1. reaction PtCl2(CO)2* + Si* → PtCl(CO)2* + SiCl* on Si-terminated PtSi(011) (axes b < a < c): rev-vdW-DF2 (remark: this method missed its lab check; a pose with a barely broken bond is lower; the saddle has no imaginary mode on a rigid slab) activation barrier from the separately adsorbed reactants 0.03 eV
2. organosilicate glass (SiCOH) in porous form (methyl:Si = 2:3, cell formula Si27C18O45H54), one triplet O2 molecule, at one cell's lowest site, centred 3.1 Å from the nearest atom of the undisturbed glass, closest contact O to H 2.83 Å: r²SCAN+rVV10 (remark: not checked against measurements; the glass is a bond-switching model; the search can miss sites where the gas takes an electron or reacts) solution energy (from the free gas, negative if bound) -0.23 eV, zero-point correction to the solution energy 0.02 eV
3. C on Si's site near the interface of SiO2 on the polar faces of 4H-SiC, 3.8 Å into the 4H-SiC from interface 2, the C face, (000-1), of 4H-SiC against SiO2, at a site bonded to 4 C: HISS (remark: one site in one model; shallow levels aren't counted) stable charge across the gap of 4H-SiC 0.00 e
4. TiH2Cl + H⁻ channel of DEA to gaseous TiH3Cl: CCSD(T)//ωB97X-D3(BJ) (remark: not checked against measurements) thermochemical threshold energy at 0 K 1.64 eV
5. [TiO(C2H2O3)(OH)2]2- in aqueous media, trigonal bipyramidal, singlet, ligand bound by 1 alcohol O and 1 carboxyl O; ligand, in any protonation state: glycolate: ωB97M-V/SMD//B3LYP-D4 with 12 explicit outer waters total intrinsic atomic orbital charge on the outer waters -0.68 e
6. otherwise H-covered Si(001)-2×1, reaction Ga(C2H5)2* → GaH(C2H5)* + C2H4(g) (β-hydride elimination; the group's β H atom goes to the Ga atom that bore the alkyl) at the two atoms of one dimer (Si-Ga(C2H5)2 and Si-H), 2.36 nm² cell: HSE06-D3(BJ)//r²SCAN+rVV10 (remark: its k-points omit Γ, so the gap may be too wide) calculated gap of the thin slab with its surface states (before the step) 2.40 eV, highest occupied level of the slab (before the step, relative to vacuum) -5.46 eV, lowest unoccupied level of the slab (before the step, relative to vacuum) -3.06 eV, calculated gap of the thin slab with its surface states (after the step, with any gaseous product gone) 2.40 eV, highest occupied level of the slab (after the step, with any gaseous product gone, relative to vacuum) -5.54 eV, lowest unoccupied level of the slab (after the step, with any gaseous product gone, relative to vacuum) -3.14 eV
7. aqueous Si-H bond oxidation with AcOOH as the oxidant in the SiH(GeH3)2-H cluster used to model SiGe, 3 further explicit waters, etchant at 1 mol/L, one-step oxidation: PBE0-D3(BJ)/SMD//B3LYP-D4 (remark: this method missed its lab check) Gibbs energy of the reactant complex relative to the separated reactants (25 °C) 21.8 kJ/mol, Gibbs energy of the transition state relative to the separated reactants (Si-O forms, H-O forms, Si-H breaks, O-O breaks and 2 H transfers, 25 °C) 112.5 kJ/mol, Gibbs energy of the product complex relative to the separated reactants (25 °C) -385.6 kJ/mol
8. clean Mo(110), reaction Hf(OtBu)4 → C16H35HfO4* + H* (by C-H scission; Hf(OtBu)4 = tetrakis(tert-butoxo)hafnium), 1.54 nm² cell: rev-vdW-DF2//r²SCAN+rVV10 (remark: not checked against measurements) reaction energy (from the separated reactants to the adsorbed products) -2.85 eV
9. gas-phase dissociation ZrCpCl3 → ZrCpCl2 + Cl: ωB97M-V//ωB97X-D3(BJ) (remark: not checked against measurements) bond dissociation energy at 0 K 4.70 eV
10. O-covered Ru(10-10) at a coverage of 2.2 O atoms/nm², starting from the clean surface, reaction H2O(g) → O(surface) + H2(g), 0.92 nm² cell: RPBE//r²SCAN+rVV10 (remark: r2SCAN+rVV10 missed its lab check; r2SCAN+rVV10's magnetism here may be an artefact) mean reaction energy (from zero up to this coverage) -0.05 eV
11. gaseous MoMe(CO)3⁺, singlet, cation of: tricarbonyl(methyl)molybdenum: B2GP-PLYP-D3(BJ)//ωB97X-D3(BJ) electronic energy of the triplet relative to the singlet 0.46 eV
12. a-InGaZnO (In:Ga:Zn = 2:1:2), O atom (bonded to 2 In and 2 Zn at 1.94 to 2.20 Å), defect-free, quenched sample 3: r²SCAN with semicore states (remark: such values missed their lab check; a learned potential made the glass) quadrupole coupling C_Q of ¹⁷O -0.77 MHz
13. perovskite SrHfO3 with 1 Al for Hf and 1 interstitial H in 8 formula units, lowest arrangement found, stress-free, space group P1: r²SCAN+rVV10 (remark: not checked against measurements) share of O in the valence band edge 0.96, share of Hf in the conduction band edge 0.79, share of Sr in the conduction band edge 0.13, share of O in the conduction band edge 0.08
14. β-trisilicon tetranitride, (C_Si–Hf_Si) defect complex, charge +1, C1 symmetry, local vibrational mode: the 2nd highest of 3: r²SCAN isotope shift of the harmonic wavenumber (¹³C in place of ¹²C at the defect's C) -30.7 cm-1
15. hexagonal La2O3 in P-3m1, Sn on La's site: r²SCAN distance from the Sn atom to its nearest neighbour, O (charge +1) 2.11 Å, displacement of the Sn atom from the lattice site (charge +1) 0.24 Å, distance from the Sn atom to its nearest neighbour, O (charge -1) 2.21 Å, displacement of the Sn atom from the lattice site (charge -1) 0.13 Å
16. neutral Fe atom interacting with a neutral Hg atom in vacuum, lowest electronic state found, relative to the separate atoms: scalar-relativistic ωB97M-V (remark: not checked against measurements) interaction energy (0.8 Å apart) 447.9 eV, interaction energy (0.9 Å apart) 273.2 eV, interaction energy (1 Å apart) 173.5 eV, interaction energy (1.1 Å apart) 112.8 eV, interaction energy (1.2 Å apart) 74.67 eV, interaction energy (1.3 Å apart) 50.25 eV
17. hafnium zirconate (HfZrO4) in Pc, #7, V_O, on the O site with 2 Hf + 2 Zr neighbours at a mean 2.19 Å, net spin 1 μB at charge -1 and 0 μB at charge -2: HISS (remark: such values missed their lab check) relaxation energy (charge -1, from the geometry of charge -2) 0.83 eV, Huang Rhys factor (charge -1, from the geometry of charge -2) 20, effective phonon energy (charge -1, along the -1/-2 configuration coordinate) 33 meV, relaxation energy (charge -2, from the geometry of charge -1) 0.75 eV, Huang Rhys factor (charge -2, from the geometry of charge -1) 18, effective phonon energy (charge -2, along the -1/-2 configuration coordinate) 33 meV
18. Sb-doped ZnO (P63mc, 6.25% of Zn sites substituted, 2.6×10²¹ cm⁻³), periodic array of neutral dopants, at the undoped r2SCAN lattice, site symmetry 1: r²SCAN (remark: the same calculation in HSE06 missed its lab check; another form is close in energy, and other methods may prefer it) change from spin-orbit coupling in the optical effective mass (undoped host with as many electrons in rigid bands) 0.0 %
19. gaseous MoCpF, name: (cyclopentadienyl)fluoromolybdenum: B2GP-PLYP-D3(BJ)//ωB97X-D3(BJ) (remark: not checked against measurements) vertical ionization energy 6.80 eV, adiabatic ionization energy 6.66 eV
20. gas-phase oxidative addition Ru(PhEt) + H2O → RuH(PhEt)(OH), PhEt: ethylbenzene: PW6B95-D3(BJ)//ωB97X-D3(BJ) (ωB97X-V for some structures) (remark: the same calculation in ωB97M-V missed its lab check on activation energies) activation enthalpy at 298 K (from separated reactants, singlet path) 23.7 kJ/mol
21. surface step AlH2(N(CH3)2)* → AlH2* + N(CH3)2* on the Al/Ir-terminated IrAl(110) surface: rev-vdW-DF2 Al-N distance in the transition state (breaking bond) 2.57 Å, magnitude of the transition state's imaginary frequency (rigid slab) 161 cm-1, net Bader charge on the adsorbate in the transition state 0.43 e, zero-point correction to the forward barrier -0.02 eV
22. clean Ta(110), MoCl5 adsorbed, 1.23 nm² cell, gas at 10 Pa: transition-state theory on r²SCAN+rVV10 (remark: a lower, reacted state exists) log10 of the equilibrium fractional coverage by the intact molecule, ignoring reactions (250 °C) 0.0
23. indium gallium zinc oxide (InGaZnO4) in P2/m, #10, (Sn_In–V_O) defect complex, with its cations ordered, on the In site with 6 O neighbours at a mean 2.19 Å and the O site with 1 Ga + 3 In neighbours at a mean 2.15 Å, net spin 0 μB at charge +3 and 1 μB at charge +2, in a metastable form at charge +2: DD-r²SCAN (remark: one charge is never the lowest (negative U); the pair isn't bound at some charges; one vibration describes it poorly; from an extrapolated curve; such barriers missed their lab check, and real ones can be far lower) classical capture barrier from the configuration-coordinate curves (electron capture at charge +3) 0.00 eV, Marcus capture barrier (electron capture at charge +3) 0.00 eV, Marcus capture barrier (hole capture at charge +2) 0.79 eV
24. clean Co(0001), reaction Ru(EtCp)2 → Ru(EtCp)* + EtCp* (Ru(EtCp)2 = bis(ethylcyclopentadienyl)ruthenium) at a full inhibitor layer of aniline (bound by aniline → C6H6N* + ½ H2; 2.0 per nm²), 1.47 nm² cell: rev-vdW-DF2//r²SCAN+rVV10 (remark: not checked against measurements; the inhibitors move aside, over an unknown barrier) reaction energy (from the separated reactants to the adsorbed products) 0.13 eV